r2SCAN+rVV10 gives Sn5Se8 (R-3m) an enthalpy of formation of -0.41 eV per atom.

r2SCAN+rVV10 predicts that Ta5S (#129) has a magnetic moment per atom of 0.00 μB/atom.

r2SCAN predicts that SrLaMgTaO6 (P21) has a magnetic moment per atom of 0.00 μB/atom.

r2SCAN predicts that the YScCu2 (211) surface (#225) has a surface formation energy of 1.37 J/m^2.

r2SCAN+rVV10 predicts that CsCdThPSe2 (Cmcm) has a density of 5.90 g/cc, an E_compound − E_competing phases of 12 meV/atom and an atomization energy per atom of 4.29 eV per atom.

HSE06 predicts that RbScTe2 (#140) has a theoretical smallest valence-to-conduction band separation at the same k-point of 2.19 eV and a theoretical band gap with SOC of 2.13 eV.

r2SCAN predicts that Hf4Ta2TlPbB8 (#156) has a density of 12.52 g/cc, an E_compound − E_competing phases of 111 meV/atom, an atomization energy per atom of 6.73 eV per atom and a D(EF) of 0.25 per eV per atom.

r2SCAN gives Ba2XeO6 (#225) a shear modulus G of 30 GPa and an elastic modulus of 77 GPa.